Calculated properties

| Compound | Symmetry | Theory | Calculated energy gap including spin-orbit interaction [eV] |
|---|---|---|---|
| BiNiF6 | P312 | r²SCAN+U | 0.00 |
| Ti8VSn2 | Immm | DFT-r2SCAN | 0.00 |
| Ag5SbS6 | C2/m | DFT-HSE06 | 0.00 |
| Sc5Sb4As | I4/mmm | DFT-r2SCAN | 0.00 |
| BaPtGa6 | P4/mmm | DFT-r2SCAN | 0.00 |
| IrIn5 | I4/mcm | DFT-r2SCAN | 0.00 |
| La2Ni3PtSb4 | P-4m2 | DFT-r2SCAN | 0.00 |
| W2Mn4Al3C3 | C2/c | DFT-r2SCAN | 0.00 |